First-principles data

F-modified monoclinic HfO2(001) carrying 7.6 bridging F per nm², after each of 5.7 O per nm² was replaced by 2 F, reaction O(surface) + F2(g) → 2 F(surface) + 1/2 O2(g), periodic surface cell, 1.05 nm² in area
functional: rev-vdW-DF2//r2SCAN+rVV10
remark: not checked against measurements; the starting surface has a lower form
ΔE_r averaged over coverage from 0 to this value: -4.31 eV

(0001)-oriented β-Si3N4 covered by NH2 and NH species at respective areal densities of 6.0 and 6.0 per nm², etch step (*N)SiF3 + H(g) → *N• + SiHF3(g) (H• breaking the last Si-N back bond, from the Si side; once the site has reacted with 2 HF), simulation box with 1.50 nm² in-plane area
functional: rev-vdW-DF2//r2SCAN+rVV10
remark: r2SCAN+rVV10 missed its lab check on barriers; a lower path may exist; any barrier to the etchant's arrival is left out; semilocal DFT tends to lower or remove radicals' barriers; the saddle covers only a later part of the step
intrinsic activation barrier (referenced to the adsorbed reactants): 0.51 eV
transition-state energy minus the sum of the isolated reactant energies: 0.36 eV
overall E_a (max. rise from any state to a later one, incl. desorption): 0.58 eV

CdSe in P63mc, hexagonal, wurtzite, uniaxial tension along [2-1-10], all other stress components relaxed
functional: r²SCAN
remark: on a k-mesh that may miss the band edges
computed E_g at 12.5% strain in tension: 0.92 eV
computed E_g at 15% strain in tension: 0.93 eV
computed E_g at 17.5% strain in tension: 0.95 eV
computed E_g at 20% strain in tension: 0.96 eV
computed E_g at 21.4% strain in tension: 0.95 eV
computed E_g at 22% strain in tension: 0.96 eV

4H-SiC, nearest-neighbor C(Si)–Cl(C) pair, hk pair with h on the C sublattice and k on the Si sublattice, net magnetic moment 1 μB when the charge is 0 and 0 μB when it is -1
functional: DD-r2SCAN
remark: the same atoms are lower as another defect; depends on the cell's size
transition level ε(-/0) measured from the VBM: 3.09 eV
transition level ε(-/0) measured down from the CBM: 0.41 eV

Al3Nb in I4/mmm, tetragonal, vacancy-mediated Ca diffusion, substituting for Al, as a complex with a vacant Al site
functional: r²SCAN
remark: not checked against measurements; activation energies built on it missed their lab check
migration energy in the (001) plane: 1.55 eV
upper bound on the 3D migration barrier: 2.17 eV
highest saddle-point energy for solute jumps, relative to the most stable solute–vacancy pair: 1.55 eV

non-crystalline SiOₓ of composition x = 1.5 (Si44O66 cell), reaction Si-O + H2 → Si-H + H-O of one molecule with one Si-O bond, for a representative 1.62 Å Si–O bond, attacked Si coordinated by 3 O and 1 Si, leaving O by 2 Si, Si–O–Si angle 148°
functional: PBE0-D3(BJ) on r2SCAN+rVV10 geometries
remark: barely checked against measurements; the glass is a bond-switching model; probably about 0.2 eV too low, to judge by coupled cluster on molecules
transition state energy E_TS (referenced to the free gas and pristine glass): 2.58 eV
E_TS − E(lowest state of the molecule beside the bond): 2.63 eV

interstitial H near the interface of GeO2 on Ge(001), 0.1 Å into the Ge from interface 2, bonded to 1 O at charge +1, bonded to 1 O at charge -1
functional: HISS
remark: one site in one model; one charge is only metastable; the H stays a proton, with its electrons on the stack's own atoms; the same calculation in HSE06 missed its lab check
(+1/0) charge transition level above the Ge VBM: 1.08 eV

ZrSi2 in Cmcm, orthorhombic, free-standing (010) nanofilm (thickness 1.73 nm), slab of 11 atomic layers cleaved to leave Si 2.14 Å above the underlying Zr plane on each face
functional: r²SCAN
remark: not checked against measurements
excess energy with respect to bulk at 0 K with diamond-cubic silicon as the reference for surplus atoms: 0.255 eV/atom
nominal-area surface energy γ (0 K, excess atoms at the chemical potential of bulk Si in the diamond structure): 2.12 J/m2